[PBEsol] V3Mn2Co (P4/mmm), (110) surface plane, 8.1 Å slab: electronic DOS in a window of about ±0.2 eV centered on the Fermi energy = 0.937 states/eV per atom, spin polarization around the Fermi energy = 12.62 %, maximum spin magnetic moment on a single atom = 0.725 μ_B